Relaxed structures from a DFT study of Mn substituting for Si at the coincidence interface of tetragonal MoSi2(110) with O-terminated α-quartz SiO2(0001)

They can include metastable forms and reference structures, such as a clean host or a free molecule. Learned potentials proposed many of the starting structures, and made any amorphous part.

A slab (MnMo47O84Si128, net moment 6.4 μB), relaxed in r2SCAN with the first 48 atoms held:
260
Lattice="13.5521 0 0 6.7438 11.755 0 0 0 35.76" pbc="T T F"
Si 11.735 5.017 15.068
Si 16.52 6.663 15.313
Si 7.005 3.799 15.428
Si 12.997 10.16 15.391
Si 10.858 0.272 15.528
Si 2.146 1.629 15.549
O 11.549 3.495 15.582
Si 7.978 8.313 15.636
O 16.354 5.294 16.173
O 13.618 8.91 16.209
O 2.365 0.235 16.319
O 11.591 6.006 16.345
O 16.378 7.924 16.29
O 7.434 2.557 16.372
O 6.739 5.064 16.422
O 17.234 10.795 16.534
O 12.468 11.173 16.567
O 11.331 1.356 16.683
O 1.94 2.75 16.739
O 8.478 7.139 16.692
O 7.2 9.367 16.652
Si 11.523 3.014 17.177
Si 16.282 5.297 17.862
Si 13.972 9.064 17.891
Si 16.12 10.508 17.946
Si 11.7 5.409 17.984
Si 7.162 2.565 18.054
Si 7.144 5.148 18.103
Si 9.457 6.569 18.131
Si 7.121 10.484 18.069
Si 11.685 10.558 18.084
Mo 9.457 11.721 18.245
Si 2.705 2.8 18.276
Mo 13.926 4.008 18.313
Mo 7.139 7.89 18.349
Mo 16.287 7.909 18.286
Mo 18.447 11.67 18.331
Mo 7.171 0.005 18.384
Mo 4.936 3.928 18.43
Mo 9.439 3.941 18.351
Si 13.987 6.564 18.393
Mo 11.673 7.933 18.424
Si 9.317 1.348 18.528
Si 4.974 1.372 18.454
Si 4.962 6.47 18.463
Si 9.544 9.224 18.472
Si 18.451 9.164 18.571
Si 13.327 1.708 18.715
O 4.021 2.942 6.503
O 4.987 1.685 6.692
O 5.434 7.741 6.849
O 13.78 0.622 6.865
O 8.924 5.311 6.883
O 11.012 8.508 6.965
O 15.119 11.38 7.111
O 15.074 5.353 7.188
O 7.628 11.169 7.716
Si 4.432 2.479 7.997
O 8.366 6.206 8.106
O 17.595 9.545 8.066
O 11.451 7.617 8.236
O 15.632 4.368 8.334
Si 5.093 8.264 8.331
Si 9.085 4.779 8.401
O 16.235 9.177 8.427
Si 13.545 0.547 8.463
Si 10.578 8.977 8.452
Si 15.377 10.637 8.485
Si 14.6 5.573 8.723
O 5.464 3.342 8.875
O 3.413 1.702 8.964
O 8.159 3.588 8.962
O 9.074 8.89 8.959
O 12.119 0.212 9.079
O 10.512 4.708 9.115
O 6.394 8.835 9.11
O 13.119 5.208 9.178
O 11.343 10.197 9.184
O 4.343 7.207 9.307
O 14.041 10.127 9.263
O 14.305 1.579 9.438
O 16.226 11.608 9.486
O 15.194 6.769 9.619
Si 6.767 3.549 9.796
Si 7.782 8.755 9.907
Si 11.768 5.093 10.046
Si 2.238 1.773 10.06
Si 12.687 10.222 10.105
Si 10.924 0.047 10.153
Si 16.657 7.014 10.309
O 6.631 4.962 10.569
O 7.832 7.364 10.734
O 6.853 2.329 10.847
O 2.298 3.211 10.777
O 11.48 6.484 10.827
O 7.87 10.002 10.945
O 10.853 1.418 11
O 12.666 11.585 10.986
O 2.451 0.58 11.14
O 11.97 3.878 11.104
O 3.41 5.648 11.136
O 12.581 8.939 11.087
O 18.001 10.539 11.13
O 16.552 8.274 11.329
Si 7.288 6.075 11.529
Si 6.498 1.091 11.807
Si 2.719 4.365 11.816
Si 12.04 7.623 11.831
Si 11.323 2.639 11.919
Si 8.499 11.107 11.929
Si 17.297 9.471 12.122
O 8.594 5.43 12.246
O 14.877 4.827 12.497
O 7.88 0.683 12.564
O 6.133 6.501 12.575
O 13.291 7.016 12.647
O 10.002 3.186 12.689
O 3.794 3.757 12.848
O 10.802 8.072 12.794
O 7.25 11.661 12.803
O 5.359 1.563 12.87
O 12.452 2.075 12.942
O 9.649 10.471 12.883
O 16.194 10.28 13.003
O 18.442 8.818 13.081
Si 9.337 4.508 13.335
Si 14.185 5.939 13.437
Si 15.328 11.479 13.645
Si 13.248 0.926 13.744
Si 4.567 2.67 13.742
Si 5.538 7.472 13.715
Si 10.364 9.306 13.742
O 10.549 5.352 14.017
O 15.357 6.734 14.197
O 8.231 4.089 14.432
O 13.206 5.15 14.446
O 11.713 9.812 14.478
O 14.146 10.862 14.54
O 12.171 0.049 14.615
O 9.581 0.607 14.607
O 4.425 6.69 14.582
O 6.829 7.839 14.638
O 14.326 1.654 14.708
O 3.459 1.943 14.673
O 5.637 3.469 14.651
O 9.278 8.84 14.869
Mo 1.568 1.97 20.506
Si 8.338 3.291 20.511
Si 12.814 3.395 20.532
Si 6.068 4.569 20.539
Si 10.57 4.592 20.462
Si 15.075 4.616 20.505
Si 10.585 7.222 20.547
Si 15.121 7.236 20.522
Si 8.28 8.503 20.55
Si 12.825 8.546 20.521
Si 8.319 11.126 20.509
Si 12.833 11.11 20.514
Si 17.314 11.126 20.491
Si 8.297 0.643 20.615
Si 3.795 0.652 20.56
Mo 6.053 1.976 20.629
Mo 10.6 1.963 20.601
Si 3.814 3.316 20.572
Mo 3.803 5.921 20.62
Mo 8.319 5.919 20.555
Mo 12.836 5.932 20.571
Si 6.078 7.207 20.588
Si 17.304 8.513 20.624
Mo 6.066 9.819 20.63
Mo 10.55 9.835 20.643
Mo 15.089 9.82 20.618
Si 12.84 0.566 20.675
Mo 11.723 0.029 22.84
Si 4.944 1.329 22.818
Si 9.475 1.345 22.805
Si 13.995 1.355 22.82
Si 2.666 2.637 22.799
Si 7.194 2.636 22.839
Si 11.708 2.647 22.842
Mo 4.931 3.943 22.833
Mo 9.453 3.943 22.816
Mo 13.97 3.938 22.807
Si 7.203 5.255 22.796
Si 11.71 5.259 22.799
Si 16.221 5.256 22.831
Si 9.425 6.548 22.785
Si 4.918 6.551 22.818
Si 13.945 6.561 22.773
Mo 11.698 7.865 22.836
Mo 16.218 7.865 22.845
Si 9.441 9.174 22.828
Si 13.96 9.181 22.797
Si 18.49 9.175 22.837
Si 16.197 10.467 22.805
Mo 2.671 0.041 22.852
Mo 7.204 0.028 22.857
Mo 7.181 7.862 22.862
Si 7.182 10.46 22.871
Si 11.696 10.477 22.851
Si 12.835 0.679 25.04
Si 15.098 7.239 25.013
Si 3.793 0.647 25.125
Si 8.324 0.693 25.112
Mo 1.562 2 25.084
Mo 6.055 1.976 25.08
Mo 10.592 2.015 25.1
Si 3.814 3.293 25.098
Si 8.317 3.297 25.109
Si 6.034 4.585 25.065
Si 10.546 4.584 25.053
Si 15.085 4.593 25.094
Mo 3.789 5.894 25.069
Mo 8.312 5.894 25.082
Mo 12.847 5.91 25.069
Si 6.058 7.21 25.145
Si 10.596 7.222 25.064
Si 8.3 8.486 25.137
Si 12.823 8.52 25.107
Si 17.385 8.534 25.091
Mo 6.041 9.815 25.113
Mo 10.565 9.81 25.095
Mo 15.079 9.833 25.083
Si 8.302 11.115 25.142
Si 12.834 11.135 25.137
Si 17.349 11.132 25.055
Si 12.815 3.303 25.198
Mo 11.726 0.091 27.213
Si 13.884 1.482 27.165
Si 11.655 5.189 27.2
Mo 16.286 7.976 27.199
Si 16.261 10.653 27.244
Mo 7.231 0.041 27.28
Si 7.129 2.61 27.337
Mo 4.882 3.901 27.277
Mo 9.453 3.998 27.304
Si 7.083 5.161 27.277
Si 16.221 5.486 27.324
Si 9.507 6.597 27.264
Si 14.019 6.664 27.265
Mo 11.747 7.811 27.307
Mo 9.344 11.705 27.328
Si 4.995 1.286 27.371
Si 9.509 1.431 27.404
Si 2.788 2.408 27.351
Mo 13.95 4.048 27.372
Si 4.915 6.584 27.388
Mo 7.186 7.74 27.363
Si 9.508 9.14 27.371
Si 14.012 9.233 27.428
Si 7.145 10.254 27.395
Si 11.657 10.44 27.38
Mo 11.739 2.66 27.933
Mo 18.314 9.203 27.982
Si 13.541 0.11 29.116
Si 2.843 4 29.063
Si 8.325 5.87 29.114
Si 12.745 5.923 29.139
Si 15.746 9.461 29.253
Mn 1.265 2.167 29.415

A slab (Mo47O84Si129, net moment 1.7 μB), relaxed in r2SCAN with the first 48 atoms held:
260
Lattice="13.5521 0 0 6.7438 11.755 0 0 0 35.76" pbc="T T F"
Si 11.735 5.017 15.068
Si 16.52 6.663 15.313
Si 7.005 3.799 15.428
Si 12.997 10.16 15.391
Si 10.858 0.272 15.528
Si 2.146 1.629 15.549
O 11.549 3.495 15.582
Si 7.978 8.313 15.636
O 16.354 5.294 16.173
O 13.618 8.91 16.209
O 2.365 0.235 16.319
O 11.591 6.006 16.345
O 16.378 7.924 16.29
O 7.434 2.557 16.372
O 6.739 5.064 16.422
O 17.234 10.795 16.534
O 12.468 11.173 16.567
O 11.331 1.356 16.683
O 1.94 2.75 16.739
O 8.478 7.139 16.692
O 7.2 9.367 16.652
Si 11.523 3.014 17.177
Si 16.282 5.297 17.862
Si 13.972 9.064 17.891
Si 16.12 10.508 17.946
Si 11.7 5.409 17.984
Si 7.162 2.565 18.054
Si 7.144 5.148 18.103
Si 9.457 6.569 18.131
Si 7.121 10.484 18.069
Si 11.685 10.558 18.084
Mo 9.457 11.721 18.245
Si 2.705 2.8 18.276
Mo 13.926 4.008 18.313
Mo 7.139 7.89 18.349
Mo 16.287 7.909 18.286
Mo 18.447 11.67 18.331
Mo 7.171 0.005 18.384
Mo 4.936 3.928 18.43
Mo 9.439 3.941 18.351
Si 13.987 6.564 18.393
Mo 11.673 7.933 18.424
Si 9.317 1.348 18.528
Si 4.974 1.372 18.454
Si 4.962 6.47 18.463
Si 9.544 9.224 18.472
Si 18.451 9.164 18.571
Si 13.327 1.708 18.715
O 4.028 2.932 6.502
O 4.994 1.677 6.697
O 5.43 7.737 6.849
O 13.78 0.621 6.864
O 8.919 5.31 6.889
O 11.011 8.505 6.965
O 15.118 11.375 7.109
O 15.071 5.353 7.186
O 7.628 11.166 7.713
Si 4.436 2.474 7.998
O 8.365 6.202 8.115
O 17.595 9.543 8.066
O 11.452 7.614 8.236
O 15.632 4.367 8.33
Si 5.094 8.262 8.332
Si 9.085 4.774 8.405
O 16.236 9.175 8.429
Si 13.546 0.544 8.462
Si 10.579 8.974 8.452
Si 15.377 10.635 8.484
Si 14.601 5.571 8.722
O 5.464 3.341 8.876
O 3.414 1.699 8.965
O 8.16 3.583 8.966
O 9.076 8.888 8.961
O 12.119 0.21 9.078
O 10.515 4.701 9.114
O 6.396 8.834 9.108
O 13.121 5.207 9.18
O 11.344 10.195 9.183
O 4.346 7.207 9.311
O 14.042 10.125 9.263
O 14.306 1.576 9.438
O 16.226 11.609 9.483
O 15.196 6.767 9.618
Si 6.767 3.547 9.799
Si 7.782 8.754 9.907
Si 11.769 5.09 10.047
Si 2.238 1.772 10.06
Si 12.687 10.22 10.105
Si 10.924 0.046 10.151
Si 16.657 7.013 10.31
O 6.632 4.961 10.569
O 7.83 7.366 10.737
O 2.296 3.212 10.773
O 11.477 6.481 10.826
O 6.849 2.328 10.851
O 7.869 10.004 10.943
O 10.853 1.418 10.998
O 12.667 11.582 10.987
O 2.451 0.581 11.143
O 11.972 3.877 11.106
O 3.409 5.647 11.138
O 12.58 8.935 11.085
O 17.998 10.539 11.129
O 16.549 8.273 11.331
Si 7.288 6.074 11.53
Si 6.499 1.087 11.809
Si 2.721 4.362 11.815
Si 12.041 7.619 11.83
Si 11.324 2.638 11.919
Si 8.5 11.106 11.929
Si 17.297 9.469 12.122
O 8.596 5.429 12.245
O 14.882 4.82 12.504
O 7.884 0.678 12.56
O 6.134 6.496 12.578
O 13.294 7.009 12.64
O 10.002 3.184 12.688
O 3.802 3.749 12.839
O 10.807 8.068 12.797
O 7.252 11.658 12.806
O 5.364 1.555 12.878
O 12.452 2.072 12.941
O 9.651 10.466 12.88
O 16.198 10.277 13.007
O 18.445 8.816 13.077
Si 9.337 4.507 13.334
Si 14.188 5.936 13.437
Si 15.33 11.477 13.646
Si 13.248 0.924 13.745
Si 4.569 2.667 13.742
Si 5.539 7.47 13.715
Si 10.366 9.304 13.742
O 10.549 5.351 14.017
O 15.357 6.735 14.197
O 8.23 4.088 14.431
O 13.206 5.15 14.447
O 11.713 9.812 14.478
O 14.146 10.862 14.539
O 12.172 0.048 14.615
O 9.581 0.607 14.607
O 4.424 6.691 14.582
O 6.829 7.838 14.638
O 14.325 1.654 14.709
O 3.458 1.943 14.671
O 5.637 3.469 14.653
O 9.278 8.839 14.868
Mo 1.566 1.972 20.503
Si 8.341 3.292 20.516
Si 12.812 3.395 20.532
Si 6.069 4.567 20.54
Si 10.572 4.592 20.459
Si 15.076 4.619 20.502
Si 10.585 7.222 20.544
Si 15.121 7.237 20.528
Si 8.28 8.501 20.543
Si 12.829 8.548 20.523
Si 8.316 11.128 20.501
Si 12.838 11.111 20.514
Si 17.315 11.125 20.5
Si 8.298 0.641 20.619
Si 3.798 0.654 20.555
Mo 6.057 1.975 20.628
Mo 10.599 1.961 20.601
Si 3.817 3.318 20.574
Mo 3.802 5.922 20.62
Mo 8.319 5.917 20.555
Mo 12.839 5.935 20.573
Si 6.078 7.206 20.582
Si 17.301 8.512 20.632
Mo 6.062 9.819 20.627
Mo 10.554 9.838 20.635
Mo 15.093 9.821 20.628
Si 12.834 0.566 20.679
Mo 2.673 0.045 22.832
Si 4.953 1.334 22.81
Si 9.481 1.343 22.8
Si 13.989 1.35 22.82
Si 2.666 2.641 22.793
Si 7.194 2.632 22.84
Si 11.707 2.645 22.847
Mo 4.936 3.94 22.839
Mo 9.46 3.939 22.82
Mo 13.967 3.936 22.797
Si 7.205 5.254 22.803
Si 11.707 5.262 22.803
Si 16.223 5.256 22.829
Si 4.921 6.549 22.808
Si 9.429 6.545 22.783
Si 13.949 6.564 22.794
Mo 7.178 7.864 22.848
Mo 11.697 7.872 22.826
Si 9.44 9.175 22.805
Si 13.969 9.181 22.807
Si 18.484 9.172 22.845
Si 7.175 10.461 22.848
Si 11.702 10.482 22.842
Si 16.199 10.467 22.826
Mo 7.21 0.03 22.872
Mo 11.723 0.027 22.857
Mo 16.219 7.865 22.867
Si 3.787 0.659 25.072
Si 8.326 0.688 25.14
Si 12.837 0.685 25.097
Mo 1.556 1.994 25.057
Mo 6.053 1.982 25.116
Mo 10.61 1.996 25.126
Si 3.825 3.284 25.106
Si 8.343 3.31 25.065
Si 6.053 4.573 25.098
Si 10.585 4.616 25.1
Si 15.075 4.602 25.079
Mo 3.804 5.883 25.057
Mo 8.318 5.897 25.068
Mo 12.845 5.916 25.051
Si 6.054 7.194 25.114
Si 10.578 7.221 25.058
Si 15.096 7.23 25.091
Si 8.311 8.487 25.085
Si 12.816 8.527 25.076
Si 17.361 8.512 25.134
Mo 6.028 9.817 25.118
Mo 10.552 9.833 25.063
Mo 15.086 9.83 25.122
Si 8.296 11.12 25.094
Si 12.833 11.143 25.149
Si 17.354 11.126 25.115
Si 12.841 3.321 25.163
Si 13.953 1.524 27.237
Si 16.34 5.301 27.223
Mo 11.681 7.887 27.202
Mo 7.216 0.074 27.348
Mo 11.781 0.052 27.345
Si 4.874 1.188 27.336
Si 2.676 2.502 27.307
Si 7.269 2.67 27.292
Mo 9.487 3.97 27.252
Mo 14.037 4.018 27.311
Si 7.16 5.193 27.327
Si 9.513 6.589 27.343
Si 13.815 6.639 27.33
Mo 7.157 7.775 27.265
Mo 16.249 7.903 27.31
Si 9.47 9.141 27.331
Si 7.205 10.23 27.35
Si 16.215 10.621 27.342
Mo 9.32 11.74 27.279
Mo 4.939 3.864 27.378
Si 11.737 5.3 27.433
Si 4.968 6.516 27.417
Si 13.909 9.241 27.396
Si 11.594 10.431 27.371
Si 9.51 1.382 27.498
Mo 11.682 2.693 27.578
Mo 18.406 9.166 27.625
Si 0.399 0.077 29.059
Si 6.021 2.062 29.163
Si 2.693 3.946 29.177
Si 8.317 5.903 29.216
Si 15.192 6.097 29.163
Si 15.47 9.437 29.294
